Calculated properties

gas-phase dissociative electron attachment e⁻ + CF3OCF=CF2 → CF2CFO + CF3⁻, parent molecule: perfluoro(methyl vinyl ether) by r²SCAN-D4//ωB97X-D3(BJ) (remark: not checked against measurements) -> thermodynamic threshold energy at 0 K 0.45 eV
amorphous InGaZnO4 with 6.9 OH per nm², Si atom (bonded to 4 O, and to O of the surface) of intact adsorbed Si(OEt)4, coverage 0.86 per nm² by r²SCAN+rVV10 (remark: one small patch, and a learned potential made the glass; the surface is metastable, as it has a lower form; partly dissociated, with a bond stretched by over 18%; a bond of the surface opens) -> length of the shortest silicon–oxygen bond 1.65 Å, d_max(Si–O) 1.93 Å, Si–O bond length to the surface 1.69 Å, height z (z = 0 at the top heavy atom of the adsorbate-free surface) 1.1 Å
reaction MnH(g) + e⁻ → Mn⁺(g) + H⁻(g) + e⁻ by ωB97M-V//ωB97X-D3(BJ) (remark: not checked against measurements; a ground state's spin is unsure) -> thermodynamic threshold energy at 0 K 8.24 eV
bare Ru(0001), ordered monolayer of the phosphonic acid C12H27O3P (R-PO(OH)2 → RPO3* + H2, R = dodecyl), 4.54 molecules per nm², 2 per cell by r²SCAN+rVV10 on rev-vdW-DF2 geometries (remark: this kind of calculation missed its lab check; such changes were mostly too negative) -> Φ_coated − Φ_uncoated -1.10 eV
polar orthorhombic (Pca21) HfO2, (011) film at +2% biaxial strain, uniform polarization reversal through the tetragonal structure by r²SCAN+rVV10 (remark: this method missed its lab check; the tetragonal structure is distorted; real films switch at far lower fields) -> intrinsic switching field from the maximum slope of the energy path, forward 15.3 MV/cm, theoretical intrinsic coercivity from the steepest slope of the polarization-reversal path, backward 15.2 MV/cm
Mo₃Si (trimolybdenum silicide) [Pm-3n], substitutional Co impurity at the Si site by r²SCAN + defect scattering theory (remark: not checked against measurements; it's magnetic in only some functionals) -> specific residual resistivity (dilute limit) 15.8 μΩ cm per at.%
ordered Hf₀.₅Zr₀.₅O₂ [Pc], substitutional N impurity at the O site, polar orthorhombic phase, Hf and Zr in alternate (001) planes, charge +2, spin 1/2, on the O site with 2 Hf and 1 Zr at a mean 2.11 Å, about C1 symmetry by HSE06 -> N↑ − N↓ summed over all Hf atoms 0.01 electrons, N↑ − N↓ summed over all N atoms 0.76 electrons, N↑ − N↓ summed over all O atoms 0.23 electrons, N↑ − N↓ summed over all Zr atoms 0.00 electrons
gas-phase ion-pair formation e⁻ + HfCp(OH)3 → HfCp(OH)2⁺ + OH⁻ + e⁻ by B2GP-PLYP-D3(BJ)//ωB97X-D3(BJ) (remark: not checked against measurements) -> thermodynamic threshold energy at 0 K 9.48 eV
non-crystalline Ga-Zn oxide of metal composition Ga:Zn = 1:2, O atom (bonded to 1 Ga and 2 Zn at 1.80 to 1.93 Å), defect-free, quenched sample 2 by r²SCAN with semicore states (remark: such values missed their lab check; a learned potential made the glass) -> C_Q (e²qQ/h) of ¹⁷O 4.10 MHz
reaction TiCpCl3* → TiCpCl2* + Cl* on Si-terminated C49-TiSi2(021) (axes a < c < b) by harmonic transition-state theory on r²SCAN+rVV10//rev-vdW-DF2 (remark: the same calculation in rev-vdW-DF2 missed its lab check on barriers; the surface itself rearranges; DFT didn't follow the whole path) -> 300 °C reverse rate constant per site at unit coverages, log10(k/s⁻¹) -3.9
aqueous conversion of [Cu(C6H4O2)(H2O)2] (distorted tetrahedral, doublet, ligand bound by 2 phenolic O) to [Cu(C6H5O2)(OH)(H2O)] (square planar, doublet, ligand bound by 1 phenolic O and 1 phenolic OH, protonated at coordinated phenolic O), balanced by liquid water; ligand, in any protonation state: catecholate by r²SCAN-D4/SMD//B3LYP-D4 with no outer waters (remark: not checked against measurements; a ligand is largely a radical, so the oxidation state is only formal) -> standard free energy change ΔG° at 25 °C 18.4 kJ mol⁻¹
bcc Mo(110) / 4 atomic planes of fcc Al(111) / bcc Mo(110) junction, listed from the bottom up, strained by up to 2.8%, close-packed rows parallel by r²SCAN + Landauer transport (remark: this method missed its lab check on sharp joins of pure metals; an idealized interface; a layer is distorted or partly rebuilt) -> specific resistance (resistance × area) 1.34 fΩ m², mean electron reflection probability 60.8 %, Landauer conductance per unit area 0.4524 ×10¹⁵ S/m²
W (tungsten) [Im-3m], in compression along [110], other stresses relaxed by r2SCAN -> energy increase ΔE over the unstrained state at 0.8% compressive strain 1.3 meV per atom, energy increase ΔE over the unstrained state at 2% compressive strain 8.4 meV per atom, energy increase ΔE over the unstrained state at 4% compressive strain 34.1 meV per atom, energy increase ΔE over the unstrained state at 6% compressive strain 77.4 meV per atom, energy increase ΔE over the unstrained state at 8% compressive strain 138.6 meV per atom, energy increase ΔE over the unstrained state at 10% compressive strain 215.0 meV per atom
aqueous cleavage of the Si-N bond of Si(NH2)-NH at a corner of the cage Si4(NH)6, whose other corners bear H (a cluster model of silicon nitride) by acid hydrolysis with H3O⁺, 3 further explicit waters, etchant at 1 mol/L, an alternative to the lowest path found, direct path with no adduct by LC-ωPBE-D3(BJ)/SMD//B3LYP-D4 (remark: this method missed its lab check; ωB97M-V's Si-N barriers are far below those from measured etch rates) -> Gibbs free energy of activation ΔG‡ at 25 °C for the greatest climb from the reactants or any previously reached minimum 25.2 kJ mol⁻¹
gas-phase reaction WF3 → WF2 + F by a collision-limit estimate on r²SCAN-D4//PBE0-D3(BJ) with Lindemann falloff (remark: not checked against measurements; the program warned about an electronic state; spin-orbit coupling is treated only roughly; a ground state's spin is unsure) -> log10 of an upper bound on the rate constant in s⁻¹ at 300 °C, in 100 Pa of N₂ -38.0
second transition state in the aqueous cleavage of the Sn-O bond of Sn(OH)3-OSn(OH)3 (a cluster model of SnO2) by HO2⁻ (keeping its O-O bond), 3 further explicit waters, etchant at 1 mol/L, a path on which the metal first binds the new group; at this point: 2 H transfers by B3LYP-D4/C-PCM -> interatomic distance r(Sn-O) for the bond to the departing group 2.238 Å, imag. freq. (abs. value) 309 cm^-1
gas-phase DEA channel C₂F₅I + e⁻ → CF₂ICF₂⁻ (as loosely bound fragments) + F, parent molecule: pentafluoroiodoethane by r²SCAN-D4//ωB97X-D3(BJ) (remark: not checked against measurements) -> thermodynamic threshold energy at 0 K 2.20 eV
VI₂⁺ formation from gas-phase VI₃ (e⁻ + VI₃ → VI₂⁺ + I + 2e⁻) by B2GP-PLYP-D3(BJ)//ωB97X-D3(BJ) (remark: not checked against measurements; includes a large, rough spin-orbit shift; an electronic state is unsure; spin-contaminated) -> thermodynamic threshold energy at 0 K 10.85 eV
(01-12)-oriented InF₃ surface, reaction In* + 3 F* + 3 Si(CH3)3(OCH3)(g) → In vacancy + In(OCH3)3(g) + 3 SiF(CH3)3(g) at a top In atom (originally bonded to 6 F), 1.17 nm² cell by ωB97M-V//r²SCAN+rVV10 (remark: r2SCAN+rVV10 missed its lab check on which materials etch) -> overall energy of reaction per atom etched 4.42 eV
gas-phase reaction Hf(CH3O)3Cp + HOSiH2OSiH2OH → Hf(OSiH2OSiH2OH)(CH3O)2Cp + CH3OH, second reactant: a molecular model of a pair of neighbouring silanols; surface modeled: silica by r²SCAN-D4//ωB97X-D3(BJ) (remark: not checked against measurements; the saddle lies below the separated products; a proton relay through the neighboring OH wasn't searched, and can be far lower) -> ΔH‡ (298 K, singlet path, vs. separated reactants) -64.0 kJ mol⁻¹
β-Si₃N₄(0001) substrate with reactive-site densities of 6.0 NH₂/nm² and 6.0 NH/nm², reaction N-AlMe2* + NH3 + NH3 → N-AlMe(NH2)* + CH4 + NH3 (co-reactant's ligand exchange; following N-H* + AlMe3 → N-AlMe2* + CH4; the grafted Al is bonded to one N and two NH2 of the surface), 1.50 nm² cell by HSE06-D3(BJ)//r²SCAN+rVV10 (remark: not checked against measurements; other bonds change too) -> ΔE_rxn from the separated reactants to the separated products -0.40 eV, reaction energy from separated reactants to adsorbed products, before desorption -0.96 eV, energy required to desorb both gaseous products 0.55 eV
pristine Cu(111), tricarbonyl(trimethylenemethane)ruthenium adsorbed on a full inhibitor layer of butylamine (bound by BuNH2 → C4H10N* + ½ H2; 6.1 per nm²), less one molecule per cell,, 1.48 nm² cell, gas at 10 Pa by transition-state theory on optB88-vdW//r²SCAN+rVV10 (remark: not checked against measurements; with estimated vibrations) -> log10 of the equilibrium fractional coverage by the intact molecule at 250 °C, ignoring reactions -7.7
gaseous Ni(CH3N(CH3)CH2C(CH3)O)(dmap), dmap: 1-dimethylamino-2-propoxide by r²SCAN-D4//ωB97X-D3(BJ) -> energy of the quartet relative to the doublet 28.5 kJ/mol
an adlayer of CH on Si-terminated Mo5Si3(110), 1.01 nm² cell by optB88-vdW//rev-vdW-DF2 (remark: not checked against measurements; at best metastable in rev-vdW-DF2) -> E_f per adsorbate at 9.9 nm⁻² (average, referenced to CH₄(g) and H₂(g)) 1.38 eV, E_f per adsorbate at 11.9 nm⁻² (average, referenced to CH₄(g) and H₂(g)) 1.60 eV
gas-phase reaction Co2(CO)8 → Co2(CO)7 + CO by a collision-limit estimate on ωB97M(2)//PBE0-D3(BJ) with Lindemann falloff (remark: not checked against measurements; far from the other functionals; a ground state's spin is unsure; the products need a change of spin) -> log10 of an upper bound on the rate constant in s⁻¹ at 300 °C, in 100 Pa of N₂ -0.1
the gas-phase reaction AlH2Et → AlHEt + H by a collision-limit estimate on CCSD(T)//PBE0-D3(BJ) (remark: not checked against measurements) -> upper limit of log10 k∞ (k∞ in s⁻¹) at 200 °C -22.6, upper limit of log10 k∞ (k∞ in s⁻¹) at 300 °C -15.7, upper limit of log10 k∞ (k∞ in s⁻¹) at 400 °C -10.9
T-phase (P4mm) KNbO₃ (001) layer between two grounded Pd (001) contacts, 16 cation planes thick, ending in NbO2 below and KO above, fcc Pd strained to fit the film, abrupt single-domain model, polarized toward the top interface, planes counted from the interface that the polarization points away from by r²SCAN+rVV10 (remark: not checked against measurements) -> average cation Bader charge in cation layer 7 2.84 e, average cation Bader charge in cation layer 8 0.83 e, average cation Bader charge in cation layer 9 2.84 e, average cation Bader charge in cation layer 10 0.83 e, average cation Bader charge in cation layer 11 2.84 e, average cation Bader charge in cation layer 12 0.83 e
the gas-phase dissociative electron attachment e⁻ + ZrOF2 → ZrOF + F⁻ by B2GP-PLYP-D3(BJ)//ωB97X-D3(BJ) (remark: not checked against measurements) -> thermodynamic threshold energy at 0 K 3.10 eV
gaseous ReO3H, name: hydridotrioxorhenium by CCSD(T)//ωB97X-D3(BJ) (remark: not checked against measurements) -> IE_v 12.50 eV, adiabatic ionization energy (rearranged cation) 9.89 eV, EA_vert 1.17 eV, EA_ad 1.62 eV, vertical detachment energy (VDE) of the anion 1.84 eV
the gas-phase ligand exchange ZrCl4 + BH3 → ZrHCl3 + BH2Cl by ωB97M-V//ωB97X-D3(BJ) (remark: not checked against measurements) -> ΔHr(T = 298 K) 95.9 kJ mol⁻¹, reaction free energy ΔG at 100 °C and 1 bar 85.2 kJ mol⁻¹, reaction free energy ΔG at 200 °C and 1 bar 82.2 kJ mol⁻¹, reaction free energy ΔG at 300 °C and 1 bar 79.1 kJ mol⁻¹, reaction free energy ΔG at 400 °C and 1 bar 76.0 kJ mol⁻¹
rupture of the silicon–carbon bond of the low-k organosilicate model compound SiF₃-CH₃ by the HF₂⁻ anion in an aqueous medium, 6 further explicit waters, etchant at 1 mol/L, associative path by ωB97M-V/SMD//B3LYP-D4 (remark: this method missed its lab check; no saddle was found, so a constrained structure stands in for it) -> G(TS1) − G(separated reactants) for Si–F bond formation with H transfer at 25 °C 46.9 kJ mol⁻¹
reaction Mo(Cp)* + H* → Mo* + CpH* on Si-terminated tetragonal MoSi2(112) by RPBE//rev-vdW-DF2 (remark: this method puts whole depositions too far uphill) -> reaction energy for separately adsorbed reactants and products 2.06 eV